DFT results

At the r²SCAN+rVV10 level, the band of the symmetric Si-C stretch of CH3 bonded to Si (mixed with the symmetric Si-O stretch of O bonded to two Si; one mode per cell) at the reacting site before the step O-SiMe3* + Si2Cl6 → O-Si(SiCl3)Cl2* + SiMe3Cl (earlier: SiMe3(NMe2) binds at O-H and loses NMe2 as HNMe2; SiCl3 = trichlorosilyl) on α-cristobalite SiO₂(101) with a single-silanol density of 4.9 nm⁻² (supercell cross-section 1.6 nm²) (remark: less sure, as it couples to atoms that were held) shows a share of the assigned vibration in the band of 72 %. According to HSE06 ΔSCF on r²SCAN+rVV10 geometries, an O atom (bonded to H and C, and to Hf of the surface; donating an H bond to O) of intact adsorbed iPrOH on bare monoclinic HfO2(001) (coverage 0.95 per nm²) (remark: not checked against measurements; the surface is metastable, as it has a lower form; at best metastable, as a reacted form is lower; a bond of the surface opens) has an O 1s CLS relative to the O bonded to H and C in gas-phase isopropanol (iPrOH) of 0.39 eV.